| Crystal | Symmetry | System | Method | Remark | Calculated largest energy gap near the Fermi level [eV] |
|---|---|---|---|---|---|
| triclinic Sn2CrBaF8 | No. 2 | indium-for-tin substitution (In_Sn), 1 in 6 | HSE | doubtful | 1.696 |